Simulation summary

In2 La3 Si1 (#164)
functional: PBEsol
ΔEf: -0.53 eV atom⁻¹

Ba3 O4 Zn1 (#167)
functional: r2SCAN
one-third of the trace of the high-frequency dielectric tensor: 3.976
orientationally averaged refractive index in the long-wavelength limit: 1.994
optical birefringence (extraordinary minus ordinary): -0.037